- monoclinic S2I2O11 (space group P2_1/c), lithium at an interstitial site (Li_i): r²SCAN+rVV10 with HSE06 band edges (remark: further charges may be stable) unpaired-spin count for q = +1 0.00, unpaired-spin count for q = 0 1
- trigonal Ge3Te2Se (space group P-3m1), selenium vacancy (V_Se), at the chemical potential limit most favorable to the defect: r²SCAN+rVV10 with HSE06 band edges (remark: further charges may be stable) formation energy in the +2 charge state with the Fermi level at the valence band maximum 2.46 eV, formation energy in the +1 charge state with the Fermi level at the valence band maximum 2.85 eV, formation energy in the 0 charge state with the Fermi level at the valence band maximum 2.67 eV
- m-HfO2, aluminum–silicon defect pair (Al_Hf–Si_Hf): PBE0 (remark: the host may rearrange around Al_Hf–Si_Hf(+2); the host may rearrange around Al_Hf(+1)) binding energy E_b (> 0 is attractive) for (Al_Hf-Si_Hf)[+2] formed from Al_Hf[+1] + Si_Hf[+1] 0.71 eV
- tetragonal Mn2CoAl3 (100) (space group P4/mmm), Mn2Co-terminated, with 3 Al beneath and, on the other side, terminated by 3 Al, with Mn2Co beneath: r2SCAN meta-GGA mean specific surface energy 2.14 J m⁻², average isotropic surface stress (positive = tensile) 1.4 N/m